DFT results

Within vdW-DF-cx, a two-dimensional crystal of monoclinic Hf2 Se8 Ta1 Zr1 (Pm) (1-layer slab) is found to have a DOS near E_F (about ±0.2 eV) of 0.317 states/eV per atom.
Within r²SCAN, a neutral Mg vacancy (next to 7 Ag and 7 Mg) in Mg4Ag3 (R-3) (28-atom cell) is found to have a mean outward displacement of first-shell atoms from the defect site of -0.211 Å and a max. displacement of host atoms of 2.712 Å.
Within r2SCAN+D3(BJ), monoclinic Se8 V3 W1 (Cm) is found to have a mean atomic volume of 20.2 Å^3/atom.
Within rev-vdW-DF2, a (101) slab of tetragonal In1 Pd4 Y5 (P4/mmm) (3.4 Å thin film) is found to have a DOS near E_F (about ±0.2 eV) of 1.011 states/eV per atom.
monoclinic Al1 Co1 Ga1 In1 Ir2 Ti3 (Pm) was studied in r²SCAN, where its total magnetic moment per atom equals 0.04 μB/atom.
In the lab, TiO2 (rutile, P42/mnm) shows an electron affinity of 3.9 eV (approximate). Within BLYP, a (010) slab of brookite (TiO2) (9.2 Å thin film) is found to have a conduction band minimum below the vacuum level of 5.02 eV.
A neutral Ru vacancy (next to 6 Ru and 8 Ti) in ScTi2Ru3 (P4/mmm) (54-atom cell) was studied in r²SCAN, where its DOS near E_F (about ±0.4 eV) equals 0.398 states/eV per atom.
Within PBEsol+D3(BJ), Lu substituting for Ca in BaCaZnP2 (Cmc21) (1 in 12) is found to have a theoretical maximum gap around the Fermi energy of 0.478 eV and a theoretical gap between the highest occupied and lowest unoccupied levels of 0.000 eV.
The (101) surface of Rb2PdBr4Cl2 (I4/mmm) (17.6 Å film) was studied in GGA-PBEsol, where its surface energy per unit area equals 0.08 J/m2.
orthorhombic Ga2 Mg3 Rh1 (Immm) was studied in BEEF-vdW (remark: doubtful: it includes the strain energy of another functional's geometry), where its formation enthalpy equals -0.32 eV/atom.
Within TM, v_{Ir}^{0} in orthorhombic In3 Ir1 (Cmcm) (calculated in a cell of 24 atoms) is found to have a DOS near E_F (about ±0.4 eV) of 0.364 states/eV per atom.
Within r²SCAN, monoclinic Ge2 Mo1 O6 (C2/c) is found to have an a-axis lattice constant of 9.951 Å, a unit-cell parameter b of 9.036 Å, a cell length c of 5.661 Å, a theoretical density of 4.682 g/cc, a ⟨d_NN⟩ of 1.764 Å and a β angle of the conventional unit cell of 110.0 deg.
monoclinic S5 Ta1 Te3 W3 (Pm) was studied in r2SCAN+rVV10, where its a-axis lattice constant equals 5.748 Å, its unit-cell parameter b equals 3.313 Å and its cell length c equals 13.37 Å.
PdPt7Sn (Imm2) was studied in optPBE-vdW, where its theoretical band-gap energy equals 0.00 eV.
A (100) slab of monoclinic Mo7 V5 (C2/m) (12.9 Å thin film) was studied in HSE (remark: doubtful), where its DOS near E_F (about ±0.2 eV) equals 0.605 states/eV per atom.
Within HSE, a (100) slab of tetragonal Pd1 Pt1 Zr6 (I4/mmm) (4.7 Å thin film) (remark: doubtful) is found to have a DOS near E_F (about ±0.2 eV) of 0.626 states/eV per atom.
Within BEEF-vdW, the (11-20) surface of ScHf2Zr4 (R-3m) (7.9 Å film) (remark: doubtful: it includes the strain energy of another functional's geometry) is found to have a surface energy per unit area of 1.75 J/m2.
Within HSE, As_{Nb} in fergusonite YNbO4 (C2/c) (substituted fraction x = 1/4) is found to have a substitution energy E_sub of 4.97 eV.
tetragonal Ge1 Ni1 Zr4 (I422) was studied in GGA-PBEsol, where its DOS near E_F (about ±0.2 eV) equals 1.133 states/eV per atom, its Voigt–Reuss–Hill shear modulus equals 31.56 GPa, its aggregate Young's modulus Y (VRH) equals 87.32 GPa, its second-order elastic constant C11 equals 180.5 GPa, its second-order elastic constant C12 equals 99.76 GPa and its second-order elastic constant C13 equals 114.4 GPa.
Within r2SCAN+SOC, the (001) surface of Hf6CuZn5 (Immm) (13.8 Å film) is found to have a DOS near E_F (about ±0.2 eV) of 0.737 states/eV per atom.
A (010) slab of orthorhombic Bi2 S2 Se1 (Immm) (13.8 Å thin film) was studied in rMS-RPBEl, where its IP equals 5.22 eV.
Within r2SCAN+rVV10+SOC, the (110) surface of La2PtN2 (I4/mmm) (10.5 Å film) is found to have a conduction band minimum below the vacuum level of 2.74 eV.
Within r²SCAN, the (110) surface of Nb3V (Fm-3m) (9.1 Å film) is found to have a DOS near E_F (about ±0.2 eV) of 1.392 states/eV per atom.
Within r²SCAN, MgMnAu2 (P4/mmm) is found to have a DOS near E_F (about ±0.4 eV) of 0.342 states/eV per atom, a spin polarization around the Fermi energy of -20.44 % and a largest single-site spin moment (m_max) of 4.314 μB.
H_{i}^{0} in monoclinic In2 Ti5 (C2/m) (Ti-rich case, periodic cell with 28 atoms) was studied in vdW-DF3-opt2 (remark: doubtful: it includes the strain energy of another functional's geometry), where its defect formation enthalpy ΔH_f equals -0.87 eV.
Within LAK, tetragonal Al4 Sc1 Ti2 (I4/mmm) is found to have a DOS near E_F (about ±0.4 eV) of 0.781 states/eV per atom.
Within GGA-PBEsol, tetragonal C4 Hf1 Ta4 (I4/m) is found to have a formation enthalpy of -0.74 eV/atom.
hexagonal Ag1 Al1 Y1 (P-62m) was studied in PET-MAD-S 1.6 (machine-learned potential), where its compression modulus equals 75 GPa.
Within HSE, Sn_{Bi} in orthorhombic Bi1 Ni2 Sc4 Zr1 (Fmmm) (substituted fraction x = 1/4) is found to have a substitution energy E_sub of 0.08 eV.
A (010) slab of monoclinic Cd2 Pb4 S3 Se3 (C2/m) (6.2 Å thin film) was studied in r²SCAN, where its electron work function equals 4.37 eV.
Within DFT-LDA, Pb_{In}^{0} in a sheet of F4 In2 Pb1 (supercell size: 28 atoms, reference: pure elements) (remark: doubtful: it includes the strain energy of another functional's geometry) is found to have a defect formation enthalpy ΔH_f of 1.58 eV.
Within EAM (force field), a (110) slab of tetragonal Ag5 Pt4 (I4/mmm) (12.0 Å thin film) is found to have a surface energy per unit area of 2.26 J/m2.